Calculated properties

TaMnLaCaO$_6$ in P2$_1$, no. 4 was studied in r2SCAN+U, where its ΔE$_f$ equals -3.3 eV per atom.
Within DFT-r2SCAN, CaBe2P2 in P-3m1 is found to have a ΔE$_f$ of -0.9 eV per atom.
Within DFT-r2SCAN, RuCaBa$_2$Sb$_3$ in Cmcm, no. 63 is found to have a ΔE$_f$ of -0.7 eV per atom.
Within DFT-r2SCAN, BeMn$_6$Ti$_2$Hf$_2$Si in P-3m1, no. 164 is found to have a ΔE$_f$ of -0.2 eV per atom.
Within DFT-r2SCAN, Hf2Ga2N in P1 is found to have a ΔE$_f$ of -1.0 eV per atom.
Within r2SCAN+U, NiLu$_2$O$_4$ in P2$_1$/c, no. 14 is found to have a ΔE$_f$ of -3.1 eV per atom.
Within r2SCAN+U+rVV10, VSn$_2$O$_6$ in Amm2, no. 38 is found to have a ΔE$_f$ of -2.1 eV per atom.
β-ZrSi in Cmcm was studied in DFT-r2SCAN, where its ΔE$_f$ equals -1.0 eV per atom. Measurements on ZrSi (phase not stated) find a formation enthalpy of -160 kJ/mol, or -0.81 eV/atom.
Nb4P3N in P-31m was studied in r2SCAN+rVV10, where its ΔE$_f$ equals -1.1 eV per atom.
Ca$_4$ZrSi$_4$O$_{14}$·5H$_2$O in P1, no. 1 was studied in r2SCAN+rVV10, where its ΔE$_f$ equals -2.4 eV per atom.
Within r2SCAN+rVV10, nickeline (nickel monoarsenide) is found to have a ΔE$_f$ of -0.3 eV per atom. Measurements on NiAs (P63/mmc) find a formation enthalpy of -73.291 kJ/mol (single crystal, 298.15 K).
Ir$_4$Bi$_3$CeO$_{14}$ in R-3m, no. 166 was studied in DFT-r2SCAN, where its ΔE$_f$ equals -1.4 eV per atom.
Within DFT-r2SCAN, Y$_5$Si$_2$ in C2/m, no. 12 is found to have a ΔE$_f$ of -0.3 eV per atom.
NbSiO4 in P1 (no spin) was studied in DFT-r2SCAN, where its ΔE$_f$ equals -2.9 eV per atom.
Sc$_8$N$_5$ in R-3m, no. 166 was studied in DFT-r2SCAN, where its ΔE$_f$ equals -1.7 eV per atom.
Be$_2$MnSb in P2$_1$, no. 4 was studied in r2SCAN+rVV10, where its ΔE$_f$ equals -0.1 eV per atom.
Within r2SCAN+rVV10, GaMgAt$_5$ in P2$_1$/m, no. 11 is found to have a ΔE$_f$ of -0.6 eV per atom.
NiZrWN4 in P-1 was studied in DFT-r2SCAN, where its ΔE$_f$ equals -0.7 eV per atom.
Within DFT-HSE06, CoAl3O6 in R32 is found to have a ΔE$_f$ of -2.7 eV per atom.
Within DFT-r2SCAN, Ga$_2$Mn$_3$Li$_4$Te$_9$ in C2, no. 5 is found to have a ΔE$_f$ of -0.7 eV per atom.
Hg$_2$Cu$_2$SiSe$_5$ in P2$_1$2$_1$2, no. 18 (nonmagnetic calculation) was studied in r2SCAN+rVV10, where its ΔE$_f$ equals -0.3 eV per atom.
Within r2SCAN+rVV10, Mg3RuSn in R-3m is found to have a ΔE$_f$ of -0.1 eV per atom.
VTa$_2$O$_7$ in Pnma, no. 62 was studied in r2SCAN+U+rVV10, where its ΔE$_f$ equals -2.9 eV per atom.
TiMnCaN$_3$ in Pmmn, no. 59 was studied in DFT-r2SCAN, where its ΔE$_f$ equals -1.3 eV per atom.